Computed values

* tetragonal CaZr2Ir2 [I4/mmm], spin-orbit: if heavy: Ziman's formula (on r²SCAN's electron-phonon coupling, with PBEsol's spin-orbit correction) rise of the phonon-limited resistivity with temperature at 300 K in r2SCAN, with any correction for spin-orbit coupling 0.354 % per K
* orthorhombic CaPtCd [Pnma]: Ziman's formula (on r²SCAN's electron-phonon coupling, with PBEsol's spin-orbit correction) rise of the phonon-limited resistivity with temperature at 300 K in r2SCAN, with any correction for spin-orbit coupling 0.348 % per K
* tetragonal Hf2ZrGe2 [P4/mbm]: Ziman's formula (on r²SCAN's electron-phonon coupling, with PBEsol's spin-orbit correction) rise of the phonon-limited resistivity with temperature at 300 K in r2SCAN, with any correction for spin-orbit coupling 0.359 % per K
* Hf2TaGe2 [P4/mbm]: Ziman's formula (on r²SCAN's electron-phonon coupling, with PBEsol's spin-orbit correction) rise of the phonon-limited resistivity with temperature at 300 K in r2SCAN, with any correction for spin-orbit coupling 0.358 % per K
* YbIn3 [Pm-3m]: Ziman's formula (on r²SCAN's electron-phonon coupling, with PBEsol's spin-orbit correction) rise of the phonon-limited resistivity with temperature at 300 K in r2SCAN, with any correction for spin-orbit coupling 0.343 % per K
* Ta4MoC4 [P3m1], spin-orbit: if heavy: Ziman's formula (on r²SCAN's electron-phonon coupling, with PBEsol's spin-orbit correction) rise of the phonon-limited resistivity with temperature at 300 K in r2SCAN, with any correction for spin-orbit coupling 0.401 % per K
* Os2NbGa [Fm-3m]: Ziman's formula (on r²SCAN's electron-phonon coupling, with PBEsol's spin-orbit correction) rise of the phonon-limited resistivity with temperature at 300 K in r2SCAN, with any correction for spin-orbit coupling 0.367 % per K
* monoclinic Zr4GeTe5 [C2/m]: Ziman's formula (on r²SCAN's electron-phonon coupling, with PBEsol's spin-orbit correction) rise of the phonon-limited resistivity with temperature at 300 K in r2SCAN, with any correction for spin-orbit coupling 0.352 % per K
* Ni2Sb3Te [Pm]: Ziman's formula (on r²SCAN's electron-phonon coupling, with PBEsol's spin-orbit correction) rise of the phonon-limited resistivity with temperature at 300 K in r2SCAN, with any correction for spin-orbit coupling 0.356 % per K
* hexagonal hafnium digermanide [P6222]: Ziman's formula (on r²SCAN's electron-phonon coupling, with PBEsol's spin-orbit correction) rise of the phonon-limited resistivity with temperature at 300 K in r2SCAN, with any correction for spin-orbit coupling 0.357 % per K
* cubic HfSb [P213]: Ziman's formula (on r²SCAN's electron-phonon coupling, with PBEsol's spin-orbit correction) rise of the phonon-limited resistivity with temperature at 300 K in r2SCAN, with any correction for spin-orbit coupling 0.352 % per K
* cubic Ti3TaC4 [Pm-3m]: Ziman's formula (on r²SCAN's electron-phonon coupling, with PBEsol's spin-orbit correction) rise of the phonon-limited resistivity with temperature at 300 K in r2SCAN, with any correction for spin-orbit coupling 0.502 % per K
* tetragonal Sc4TaRu5 [P4/mmm]: Ziman's formula (on r²SCAN's electron-phonon coupling, with PBEsol's spin-orbit correction) rise of the phonon-limited resistivity with temperature at 300 K in r2SCAN, with any correction for spin-orbit coupling 0.370 % per K
* orthorhombic Pd2PtAg [Cmmm]: Ziman's formula (on r²SCAN's electron-phonon coupling, with PBEsol's spin-orbit correction) rise of the phonon-limited resistivity with temperature at 300 K in r2SCAN, with any correction for spin-orbit coupling 0.351 % per K
* orthorhombic Mg6Ag5Tl [Cmmm]: Ziman's formula (on r²SCAN's electron-phonon coupling, with PBEsol's spin-orbit correction) rise of the phonon-limited resistivity with temperature at 300 K in r2SCAN, with any correction for spin-orbit coupling 0.351 % per K